Computed values

| Formula | Symmetry | Theory | Bulk modulus K [GPa] |
|---|---|---|---|
| B₇P₂Bi₃Sb₂ | R3m | PBEsol | 104 |
| Ga₂SrSe₂Te₂ | Cccm | HISS | 30 |
| Ca₄Ba₃O₇ | Immm | rigid-ion Morse (force field) | 76 |
| Sr₃SeTe₂ | P3̄m1 | PET-MAD-S 1.6 (machine-learned potential) | 38 |
| Cu₅Sc | F4̄3m | MACE-MPA-0 (machine-learned potential) | 113 |
| CaLaS2 | R-3m | PET-OMat-S (machine-learned potential) | 66 |
| Al₃Ru₄Ge | Pmmm | PBEsol | 227 |
| Ga₄LaBa | P6/mmm | HSE06 | 54 |
| AgPd₂V | P4/mmm | HSE06 | 156 |
| TaSnSbO₆ | C2 | MACE-MPA-0 (machine-learned potential) | 97 |
| HfSr₆O₈ | Fm3̄m | SevenNet-0 (machine-learned potential) | 88 |
| YSbO₃ | R3m | PBEsol | 70 |